{"compound": "MgZnS2", "space_group": "No. 31", "method": "r²SCAN+rVV10", "density [g/cm³]": 3.06, "energy above competing phases [meV/atom]": 42, "cohesive energy [eV/atom]": 3.71}
{"compound": "Ni5Ir", "space_group": "No. 12", "method": "r²SCAN+rVV10", "density [g/cm³]": 12.03, "energy above competing phases [meV/atom]": 18, "cohesive energy [eV/atom]": 5.35, "states at Fermi level [per eV per atom]": 1.10}